Simulation summary

tetragonal SrInP (space group P4/nmm) by HSE06 hybrid DFT (remark: doubtful: it includes the strain energy of another functional's geometry) → enthalpy of formation -0.78 eV atom⁻¹